Calculated properties

* CuAu2Br6 [P21/c]: r2SCAN+rVV10 quadrupole coupling size (Au) 96.5 MHz, highest NQR line (Au) 48.6 MHz
* Pt2InAl [Pmmm]: r2SCAN field gradient Vzz (Pt) -10.8 ×10²¹ V/m², field gradient's asymmetry (Pt) 0.88
* RaMg2OsH8 [P42/mmc]: r2SCAN field gradient Vzz (Os) -16.6 ×10²¹ V/m², field gradient's asymmetry (Os) 0.00, quadrupole coupling size (Os) 345 MHz, highest NQR line (Os) 173 MHz
* CrRuPt2 [P4/mmm]: r2SCAN with spin–orbit coupling orbital moments (spins along c, Ru) 0.102 μB, orbital moments (spins along c, Pt) 0.053 μB, orbital moments (spins along [110], Cr) 0.059 μB, orbital moments (spins along [110], Ru) 0.100 μB, orbital moments (spins along [110], Pt) 0.054 μB